the gas-phase reaction Ta(NtBu)(NEtMe)3 + HF → Ta(NtBu)F(NEtMe)2 + HNEtMe was studied in r2SCAN-D4//PBE0-D3(BJ) (remark: not checked against measurements), where its reaction enthalpy ΔHr at T = 298 K equals -98.9 kJ mol⁻¹.
the gas-phase protolysis Hf(N(CH3)2)4 + HCl → Hf(N(CH3)2)3Cl + HN(CH3)2 was studied in r2SCAN-D4//ωB97X-D3(BJ) (remark: the same calculation in ωB97M-V missed its lab check on transition metals' reaction enthalpies), where its enthalpy change of the reaction at 298 K equals -119.6 kJ mol⁻¹.
the gas-phase reaction SiH3(OPh) → SiH2 + phenol was studied in ωB97M(2)//PBE0-D3(BJ) (remark: not checked against measurements), where its reaction enthalpy ΔHr at T = 298 K equals 309.9 kJ mol⁻¹.
the gas-phase reaction Si(OCH3)3(CH2CH2CH3) + SiH(OSiH3)3 → SiH(OCH3)2(CH2CH2CH3) + Si(OCH3)(OSiH3)3 (second reactant: a molecular model of a hydride; surface modeled: silica) was studied in PBE0-D3(BJ)//ωB97X-D3(BJ) (remark: not checked against measurements), where its enthalpy change of the reaction at 298 K equals 0.5 kJ mol⁻¹.
Within ωB97M-V//ωB97X-D3(BJ), the abstraction reaction HfF4 + CH3 → HfF3 + CH3F in the gas phase (remark: this method missed its lab check on transition metals' reaction enthalpies; strong spin-orbit coupling is left out) is found to have an enthalpy change of the reaction at 298 K of 195.5 kJ mol⁻¹, a Gibbs free energy of reaction at 100 °C and 1 bar of 188.8 kJ mol⁻¹, a Gibbs free energy of reaction at 200 °C and 1 bar of 188.0 kJ mol⁻¹, a Gibbs free energy of reaction at 300 °C and 1 bar of 187.7 kJ mol⁻¹ and a Gibbs free energy of reaction at 400 °C and 1 bar of 187.7 kJ mol⁻¹.
the gas-phase reaction SnCl3(OtBu) → SnCl3(OH) + Me2C=CH2 was studied in PBE0-D3(BJ) (remark: not checked against measurements), where its reaction enthalpy ΔHr at T = 298 K equals 71.8 kJ mol⁻¹ and its molar reaction entropy Δ_rS_m at 298 K and 1 bar equals 197 J/(mol K).
Within ωB97M(2)//PBE0-D3(BJ), the gas-phase reaction SiMe3(NMe2) + HF → SiMe2F(NMe2) + CH4 is found to have a reaction enthalpy ΔHr at T = 298 K of -163.0 kJ mol⁻¹.
the formation of Ta((CH3)3CNH)(N(CH3)2)3(NH2NH) from Ta((CH3)3CN)(N(CH3)2)3 and N2H4 in the gas phase was studied in r2SCAN-D4//ωB97X-D3(BJ) (remark: not checked against measurements), where its enthalpy change of the reaction at 298 K equals -68.8 kJ mol⁻¹.